Q: What does r2SCAN+rVV10 give for the reaction HF(g) → HF(surface, split or whole) on aminated monoclinic HfO2(001), with 3.8 bridging NH2 and 3.8 bridging OH per nm², after adsorbing 5.7 HF per nm² (1.05 nm² cell) (remark: not checked against measurements; a rebuilt layer, which a real surface needn't reach; the starting surface has a lower form)?
A: The mean energy of reaction for building up this coverage from zero is -1.92 eV and the average reaction energy from 3.8 per nm² to this coverage is -1.09 eV.

Task: estimate the r2SCAN+rVV10 result for the reaction HI(g) → I(surface) + 1/2 H2(g) on I/Ge(100), coverage 9.4 I nm⁻², adsorbed on the clean p(2×2) buckled-dimer reconstruction (1.28 nm² slab cell) (remark: this method missed its lab check on metals; a rebuilt layer, which a real surface needn't reach).
Answer: mean energy of reaction for building up this coverage from zero -1.11 eV

Task: estimate the RPBE//r2SCAN+rVV10 result for the reaction 1/2 H2(g) → H(surface) on clean (100) surface of cubic TaN after uptake of 2.6 H atoms/nm² (0.77 nm² slab cell) (remark: not checked against measurements; r2SCAN+rVV10's magnetism here may be an artefact; the starting surface has a lower form).
Answer: mean energy of reaction for building up this coverage from zero -0.23 eV and average reaction energy from 1.3 per nm² to this coverage -0.20 eV

Q: What does RPBE//r2SCAN+rVV10 give for the reaction H2O(g) → O(surface) + H2(g) on O/Nb(110) with 1.1 O atoms nm⁻² adsorbed on the originally clean surface (0.92 nm² slab cell) (remark: r2SCAN+rVV10 missed its lab check)?
A: The mean energy of reaction for building up this coverage from zero is -2.06 eV.

Task: estimate the r2SCAN+rVV10 result for the reaction 1/2 S2(g) → S(surface) on S/W(110) with 4.7 S atoms nm⁻² adsorbed on the originally clean surface (0.85 nm² slab cell) (remark: this method missed its lab check).
Answer: mean energy of reaction for building up this coverage from zero -4.06 eV and average reaction energy from 3.5 per nm² to this coverage -3.64 eV

Task: estimate the rev-vdW-DF2//r2SCAN+rVV10 result for the reaction N(g) → N(surface) on InP(110) surface carrying 2.7 adsorbed nitrogen atoms per nm², with no adsorbates beforehand (1.47 nm² slab cell) (remark: r2SCAN+rVV10 missed its lab check on metals; a rebuilt layer, which a real surface needn't reach).
Answer: mean energy of reaction for building up this coverage from zero -5.05 eV

Q: What does rev-vdW-DF2//r2SCAN+rVV10 give for the reaction 1/2 Cl2(g) → Cl(surface) on initially bare Au(111), after adsorbing 4.6 Cl per nm² (0.87 nm² cell) (remark: r2SCAN+rVV10 missed its lab check)?
A: The mean energy of reaction for building up this coverage from zero is -1.02 eV and the average reaction energy from 3.4 per nm² to this coverage is -1.00 eV.

Task: estimate the HSE06//r2SCAN+rVV10 result for the reaction HBr(g) → HBr(surface, split or whole) on tetragonal SrTiO3(001) with SrO termination, initially bare, after uptake of 0.8 HBr/nm² (1.21 nm² slab cell) (remark: not checked against measurements).
Answer: mean energy of reaction for building up this coverage from zero -2.74 eV

Task: estimate the r2SCAN+rVV10 result for the reaction HF(g) → HF(surface, split or whole) on HF-modified α-Al2O3(1-102) (12.3 molecules/nm² adsorbed on the bare surface) (1.22 nm² slab cell) (remark: not checked against measurements; a rebuilt layer, which a real surface needn't reach).
Answer: mean energy of reaction for building up this coverage from zero -1.79 eV and average reaction energy from 8.2 per nm² to this coverage -0.88 eV

Task: estimate the HSE06//r2SCAN+rVV10 result for the reaction N(surface) + 3/2 Br2(g) → 3 Br(surface) + 1/2 N2(g) on initially clean (10-10) surface of GaN after 1.0 N per nm² have each been replaced by 3 Br (0.99 nm² slab cell) (remark: not checked against measurements).
Answer: mean energy of reaction for building up this coverage from zero -4.78 eV

Task: estimate the HSE06//r2SCAN+rVV10 result for the reaction O(surface) + 2 HF(g) → 2 F(surface) + H2O(g) on reconstructed fluorinated β-Ga2O3(010) surface exposing terminal and bridging F, following replacement of 0.7 O per nm² with 2 F each (1.37 nm² slab cell) (remark: not checked against measurements; a rebuilt layer, which a real surface needn't reach).
Answer: mean energy of reaction for building up this coverage from zero -0.72 eV

Task: estimate the rev-vdW-DF2//r2SCAN+rVV10 result for the reaction Cl(g) → Cl(surface) on In0.5Ga0.5As(110) surface carrying 4.1 adsorbed chlorine atoms per nm², with no adsorbates beforehand (1.46 nm² slab cell) (remark: r2SCAN+rVV10 missed its lab check on metals; a rebuilt layer, which a real surface needn't reach; the alloy is an ordered stand-in).
Answer: mean energy of reaction for building up this coverage from zero -3.14 eV

Task: estimate the RPBE//r2SCAN+rVV10 result for the reaction HF(g) → HF(surface, split or whole) on rearranged configuration of a-Si3N4 with surface NH2 and NH after HF adsorption at 5.2 molecules/nm² (1.16 nm² slab cell) (remark: not checked against measurements; a rebuilt layer, which a real surface needn't reach; its edge-sharing tetrahedra may be unusually reactive; one patch of a glass that a learned potential made; the starting surface has a lower form).
Answer: average reaction energy from 3.4 per nm² to this coverage -1.26 eV

Task: estimate the rev-vdW-DF2//r2SCAN+rVV10 result for the reaction O(surface) + 2 HBr(g) → 2 Br(surface) + H2O(g) on anatase TiO2(001) following replacement of oxygen by bromine on the bare surface, 5.5 O/nm² removed and 2 Br added per O (1.28 nm² slab cell) (remark: not checked against measurements; a rebuilt layer, which a real surface needn't reach; the starting surface has a lower form).
Answer: mean energy of reaction for building up this coverage from zero -1.10 eV and average reaction energy from 3.1 per nm² to this coverage -0.42 eV

Task: estimate the HSE06//r2SCAN+rVV10 result for the reaction S(g) → S(surface) on initially bare 4H-SiC(11-20) after adsorption of 7.5 S per nm² (1.07 nm² slab cell) (remark: r2SCAN+rVV10 missed its lab check on metals).
Answer: mean energy of reaction for building up this coverage from zero -4.37 eV

Task: estimate the RPBE//r2SCAN+rVV10 result for the reaction HI(g) → I(surface) + 1/2 H2(g) on I/Ru(10-10) with 4.4 I atoms nm⁻² adsorbed on the originally clean surface (0.92 nm² slab cell) (remark: r2SCAN+rVV10 missed its lab check; r2SCAN+rVV10's magnetism here may be an artefact).
Answer: mean energy of reaction for building up this coverage from zero -1.87 eV

Q: What does HSE06//r2SCAN+rVV10 give for the reaction 1/2 F2(g) → F(surface) on F adsorbed on clean Si(111)-2×2 (adatom and rest-atom structure), 15.6 atoms/nm² (1.53 nm² slab cell) (remark: r2SCAN+rVV10 missed its lab check on metals; a rebuilt layer, which a real surface needn't reach)?
A: The mean energy of reaction for building up this coverage from zero is -4.35 eV and the average reaction energy from 11.7 per nm² to this coverage is -3.61 eV.

Q: What does rev-vdW-DF2//r2SCAN+rVV10 give for the reaction O(g) → O(surface) on initially bare NiSi(010), in the setting Pnma, whose b is the shortest axis, after adsorbing 7.1 O per nm² (1.13 nm² cell) (remark: not checked against measurements; a rebuilt layer, which a real surface needn't reach; the starting surface has a lower form)?
A: The mean energy of reaction for building up this coverage from zero is -6.84 eV.

Task: estimate the r2SCAN+rVV10 result for the reaction HF(g) → HF(surface, split or whole) on restructured fluorinated hexagonal-La2O3(0001) slab with F, after HF adsorption at 0.8 per nm² (1.20 nm² slab cell) (remark: not checked against measurements; a rebuilt layer, which a real surface needn't reach).
Answer: mean energy of reaction for building up this coverage from zero -1.34 eV

Q: What does RPBE//r2SCAN+rVV10 give for the reaction N(surface) + 1/2 O2(g) → O(surface) + 1/2 N2(g) on O-exchanged, initially bare NbN(100) (5.2 N nm⁻² replaced) (0.78 nm² slab cell) (remark: not checked against measurements; the slab may be too thin)?
A: The mean energy of reaction for building up this coverage from zero is -2.08 eV.

Task: estimate the RPBE//r2SCAN+rVV10 result for the reaction O(g) → O(surface) on O/Si0.5Ge0.5(100)-p(2×2) (buckled dimers) at 1.6 O nm⁻², from the clean surface (1.23 nm² slab cell) (remark: r2SCAN+rVV10 missed its lab check on metals; a rebuilt layer, which a real surface needn't reach; one random arrangement of the alloy).
Answer: mean energy of reaction for building up this coverage from zero -6.07 eV

Task: estimate the HSE06//r2SCAN+rVV10 result for the reaction O(surface) + H2S(g) → S(surface) + H2O(g) on initially bare MgO(100), after replacing 8.5 O per nm² by S (1.41 nm² cell) (remark: not checked against measurements; a rebuilt layer, which a real surface needn't reach).
Answer: mean energy of reaction for building up this coverage from zero 0.67 eV and average reaction energy from 5.7 per nm² to this coverage 0.84 eV

Task: estimate the r2SCAN+rVV10 result for the reaction F(g) → F(surface) on F/Ir(100) with 6.8 F atoms nm⁻² adsorbed on the originally clean surface (1.18 nm² slab cell) (remark: this method missed its lab check).
Answer: mean energy of reaction for building up this coverage from zero -3.85 eV

Q: What does r2SCAN+rVV10 give for the reaction 1/2 Br2(g) → Br(surface) on Br/Pd(111) with 5.1 Br atoms nm⁻² adsorbed on the originally clean surface (0.79 nm² slab cell) (remark: this method missed its lab check; its electronic state is in doubt; r2SCAN+rVV10's magnetism here may be an artefact)?
A: The mean energy of reaction for building up this coverage from zero is -2.08 eV and the average reaction energy from 3.8 per nm² to this coverage is -1.95 eV.

Q: What does r2SCAN+rVV10 give for the reaction HI(g) → I(surface) + 1/2 H2(g) on reconstructed clean C54-TiSi2(001) after adsorption of 0.6 I per nm² (1.57 nm² slab cell) (remark: not checked against measurements)?
A: The mean energy of reaction for building up this coverage from zero is -2.04 eV.

Q: What does RPBE//r2SCAN+rVV10 give for the reaction O(surface) + H2S(g) → S(surface) + H2O(g) on initially bare rutile GeO2(110), after replacing 0.9 O per nm² by S (1.07 nm² slab cell) (remark: not checked against measurements; sensitive to the slab's thickness)?
A: The mean energy of reaction for building up this coverage from zero is 0.12 eV.

Task: estimate the RPBE//r2SCAN+rVV10 result for the reaction F(g) → F(surface) on initially bare HfN(100), after adsorbing 1.2 F per nm² (0.81 nm² cell) (remark: not checked against measurements).
Answer: mean energy of reaction for building up this coverage from zero -5.98 eV

Task: estimate the r2SCAN+rVV10 result for the reaction H(surface) + 1/2 F2(g) → F(surface) + 1/2 H2(g) on diamond(100)-(2×1), with one H on each dimer atom, after replacing 4.0 H per nm² by F (1.01 nm² cell) (remark: this method missed its lab check on metals).
Answer: mean energy of reaction for building up this coverage from zero -2.15 eV

Task: estimate the RPBE//r2SCAN+rVV10 result for the reaction 1/2 Br2(g) → Br(surface) on Br/Pt(111) with 5.0 Br atoms nm⁻² adsorbed on the originally clean surface (0.80 nm² slab cell) (remark: r2SCAN+rVV10 missed its lab check; r2SCAN+rVV10's magnetism here may be an artefact).
Answer: average reaction energy from 3.7 per nm² to this coverage -0.71 eV

Q: What does rev-vdW-DF2//r2SCAN+rVV10 give for the reaction 1/2 H2(g) → H(surface) on H/Rh(100) with 27.9 H atoms nm⁻² adsorbed on the originally clean surface (1.15 nm² slab cell) (remark: r2SCAN+rVV10 missed its lab check; r2SCAN+rVV10's magnetism here may be an artefact)?
A: The mean energy of reaction for building up this coverage from zero is -0.36 eV and the average reaction energy from 20.9 per nm² to this coverage is -0.13 eV.

Q: What does r2SCAN+rVV10 give for the reaction O(surface) + Br2(g) → 2 Br(surface) + 1/2 O2(g) on initially bare C-type (bixbyite) Y2O3(111) after 2-for-1 substitution of Br for O at 6.2 O sites per square nanometer (1.94 nm² slab cell) (remark: not checked against measurements; a rebuilt layer, which a real surface needn't reach)?
A: The mean energy of reaction for building up this coverage from zero is -0.68 eV.

Task: estimate the r2SCAN+rVV10 result for the reaction HCl(g) → Cl(surface) + 1/2 H2(g) on CoSi2(111) (Si/Co/Si trilayer termination) + 16.4 Cl/nm² (adsorbed on the bare surface) (1.10 nm² slab cell) (remark: not checked against measurements; a rebuilt layer, which a real surface needn't reach; r2SCAN+rVV10's magnetism here may be an artefact).
Answer: mean energy of reaction for building up this coverage from zero -0.71 eV